DFT results

With r2SCAN+rVV10, we obtain for monoclinic C$_{12}$H$_{10}$CoN$_6$O$_6$ in P2$_1$/c, monoclinic a nearest neighbours (O–H) of 0.97 Å, a nearest neighbours (C–H) of 1.08 Å, a nearest neighbours (C–O) of 1.25 Å, a nearest neighbours (C–N) of 1.32 Å, a nearest neighbours (C–C) of 1.39 Å and a nearest neighbours (Co–O) of 2.06 Å. With r²SCAN, we obtain for HfVB4 in Immm a nearest neighbours (B–B) of 1.76 Å, a nearest neighbours (Hf–B) of 2.41 Å and a nearest neighbours (V–B) of 2.41 Å. Calculations on tetragonal Nb$_5$MoSn$_2$ in P$\bar{4}$m2, tetragonal with r²SCAN yield a nearest neighbours (Nb–Nb) of 2.61 Å, a nearest neighbours (Nb–Mo) of 2.64 Å and a nearest neighbours (Nb–Sn) of 2.94 Å. With r2SCAN+U+rVV10, we obtain for monoclinic V$_2$OBr$_3$ in P2$_1$/m, monoclinic a nearest neighbours (V–O) of 1.95 Å and a nearest neighbours (V–Br) of 2.59 Å. Calculations on cubic La$_2$MgAl in Fm$\bar{3}$m, cubic with r²SCAN yield a nearest neighbours (La–Al) of 3.36 Å and a nearest neighbours (La–Mg) of 3.36 Å. With r²SCAN, we obtain for Sr2PdAgIn4 in Amm2 a nearest neighbours (Pd–In) of 2.80 Å, a nearest neighbours (Ag–In) of 2.85 Å, a nearest neighbours (Sr–Pd) of 3.12 Å and a nearest neighbours (Sr–Ag) of 3.18 Å. Calculations on rhombohedral RaSn$_3$Br$_8$ in R$\bar{3}$m, rhombohedral with r2SCAN+rVV10 yield a nearest neighbours (Sn–Br) of 2.97 Å and a nearest neighbours (Ra–Br) of 3.27 Å. Calculations on orthorhombic Ti$_4$C$_2$Se in Cmcm, orthorhombic with r²SCAN yield a nearest neighbours (Ti–C) of 2.11 Å and a nearest neighbours (Ti–Se) of 2.53 Å. With r2SCAN+rVV10, we obtain for triclinic C$_{18}$H$_{16}$N$_2$O$_2$S$_2$ in P$\bar{1}$, triclinic a nearest neighbours (C–H) of 1.08 Å, a nearest neighbours (C–N) of 1.28 Å, a nearest neighbours (C–O) of 1.36 Å, a nearest neighbours (C–C) of 1.38 Å and a nearest neighbours (C–S) of 1.78 Å. With r²SCAN, we obtain for orthorhombic TiMo$_2$Ge$_6$ in C222, orthorhombic a nearest neighbours (Ge–Ge) of 2.61 Å, a nearest neighbours (Mo–Ge) of 2.63 Å and a nearest neighbours (Ti–Ge) of 2.63 Å. With r²SCAN, we obtain for Sc3Ru2RhAl3 in P-62m a nearest neighbours (Rh–Al) of 2.55 Å, a nearest neighbours (Ru–Al) of 2.58 Å and a nearest neighbours (Sc–Rh) of 2.78 Å. Calculations on Ca2TaN3 in Cmce with r²SCAN yield a nearest neighbours (Ta–N) of 1.89 Å and a nearest neighbours (Ca–N) of 2.36 Å. Calculations on tetragonal Y$_5$RhSe$_4$ in I4/mmm, tetragonal with r²SCAN yield a nearest neighbours (Y–Rh) of 2.65 Å and a nearest neighbours (Y–Se) of 2.89 Å. With r²SCAN, we obtain for monoclinic La$_2$CoSi$_2$ in C2/m, monoclinic a nearest neighbours (Co–Si) of 2.30 Å and a nearest neighbours (La–Si) of 2.95 Å. Calculations on SrAg2CrF8 in P2/m with r2SCAN+U yield a nearest neighbours (Cr–F) of 1.91 Å, a nearest neighbours (Ag–F) of 2.25 Å and a nearest neighbours (Sr–F) of 2.43 Å. With r2SCAN+rVV10, we obtain for rhombohedral KAgPb$_2$I$_6$ in R3, rhombohedral a nearest neighbours (Ag–I) of 3.04 Å, a nearest neighbours (Pb–I) of 3.16 Å and a nearest neighbours (K–I) of 3.36 Å. Calculations on Ru3GaGe2 in P4/mmm with r²SCAN yield a nearest neighbours (Ru–Ge) of 2.56 Å and a nearest neighbours (Ru–Ga) of 2.63 Å. Calculations on triclinic C$_{18}$H$_{26}$Lu$_2$N$_2$O$_{20}$ in P$\bar{1}$, triclinic with r2SCAN+rVV10 yield a nearest neighbours (H–O) of 0.98 Å, a nearest neighbours (H–C) of 1.08 Å, a nearest neighbours (C–O) of 1.25 Å, a nearest neighbours (N–C) of 1.33 Å, a nearest neighbours (C–C) of 1.39 Å and a nearest neighbours (Lu–O) of 2.20 Å. With r²SCAN, we obtain for orthorhombic Y$_6$Pd$_2$In in Immm, orthorhombic a nearest neighbours (Y–Pd) of 2.76 Å and a nearest neighbours (Y–In) of 3.13 Å. With r2SCAN+rVV10, we obtain for orthorhombic Rb$_5$AuOBr$_2$ in Cmcm, orthorhombic a nearest neighbours (Rb–O) of 2.66 Å, a nearest neighbours (Rb–Au) of 3.25 Å and a nearest neighbours (Rb–Br) of 3.45 Å. With r2SCAN+rVV10, we obtain for triclinic C$_{17}$H$_{13}$AgClN$_3$O$_4$S in P$\bar{1}$, triclinic a nearest neighbours (N–H) of 1.02 Å, a nearest neighbours (C–H) of 1.08 Å, a nearest neighbours (C–O) of 1.25 Å, a nearest neighbours (C–N) of 1.34 Å, a nearest neighbours (C–C) of 1.38 Å and a nearest neighbours (O–S) of 1.44 Å. Calculations on tetragonal Ba$_2$In$_5$Ge$_3$ in P$\bar{4}$m2, tetragonal with r²SCAN yield a nearest neighbours (In–Ge) of 2.73 Å, a nearest neighbours (Ge–Ge) of 2.78 Å, a nearest neighbours (In–In) of 2.97 Å and a nearest neighbours (Ba–In) of 3.62 Å. With r²SCAN, we obtain for rhombohedral Ni$_2$Rh$_2$Ir in R$\bar{3}$m, rhombohedral a nearest neighbours (Ni–Ni) of 2.45 Å, a nearest neighbours (Ni–Rh) of 2.58 Å and a nearest neighbours (Ir–Ir) of 2.65 Å. With r²SCAN, we obtain for tetragonal La$_2$MgAu$_3$Zn$_4$ in P$\bar{4}$m2, tetragonal a nearest neighbours (Au–Zn) of 2.61 Å, a nearest neighbours (Mg–Zn) of 2.69 Å and a nearest neighbours (La–Au) of 3.23 Å. With r²SCAN, we obtain for monoclinic Co$_2$Mn$_3$S$_8$ in C2/m, monoclinic a nearest neighbours (Co–S) of 2.27 Å and a nearest neighbours (Mn–S) of 2.32 Å. Calculations on Fe(O2)F2 in P-1 with r2SCAN+U+rVV10 yield a nearest neighbours (O–O) of 1.21 Å and a nearest neighbours (Fe–F) of 2.01 Å. With r2SCAN+rVV10, we obtain for trigonal K$_3$Ag$_2$SnCl$_9$ in P$\bar{3}$m1, trigonal a nearest neighbours (Sn–Cl) of 2.47 Å, a nearest neighbours (Ag–Cl) of 2.58 Å and a nearest neighbours (K–Cl) of 3.18 Å. With r²SCAN, we obtain for tetragonal Zr$_5$Ga$_2$Bi in I4/mcm, tetragonal a nearest neighbours (Ga–Ga) of 2.82 Å, a nearest neighbours (Zr–Ga) of 2.82 Å and a nearest neighbours (Zr–Bi) of 3.05 Å. With r2SCAN+rVV10, we obtain for monoclinic C$_6$H$_2$Br$_2$ClF in P2$_1$/c, monoclinic a nearest neighbours (C–H) of 1.08 Å, a nearest neighbours (C–F) of 1.34 Å, a nearest neighbours (C–C) of 1.38 Å, a nearest neighbours (C–Cl) of 1.72 Å and a nearest neighbours (C–Br) of 1.89 Å. With r²SCAN, we obtain for SrPt4Si4 in I422 a nearest neighbours (Pt–Si) of 2.43 Å and a nearest neighbours (Sr–Pt) of 3.31 Å. Calculations on cubic ScHfRh$_2$ in Fm$\bar{3}$m, cubic with r²SCAN yield a nearest neighbours (Hf–Rh) of 2.80 Å and a nearest neighbours (Sc–Rh) of 2.80 Å. Calculations on rhombohedral Li$_8$SbS$_6$ in R$\bar{3}$, rhombohedral with r²SCAN yield a nearest neighbours (Li–S) of 2.39 Å and a nearest neighbours (Sb–S) of 2.65 Å.